Simulation summary

r2SCAN with HSE06 band edges run on Ir2Si on Si(001), with segregated Te (remark: this method failed its lab check) finished: n-type SBH = 0.36 eV, p-type SBH = 0.76 eV
r2SCAN+rVV10 with HSE06 band edges run on Sn(100) on ThO2(110) (fluorite structure) finished: n-type SBH = 2.62 eV
r2SCAN+rVV10 run on P6_3/mmc Ti2GaN(0001)/Pnma Cr3C(010) junction finished: work per unit area to separate the interface into two free surfaces = 5.93 J m-2, closest atomic contact across the interface = 2.49 Å, V_CPD = 0.15 eV
r2SCAN+rVV10 run on Pnma LaYO3(100)/P-43m Cu3TaTe4(110) junction finished: work per unit area to separate the interface into two free surfaces = 0.94 J m-2, closest atomic contact across the interface = 1.87 Å, dipole potential step across the interface = -0.29 eV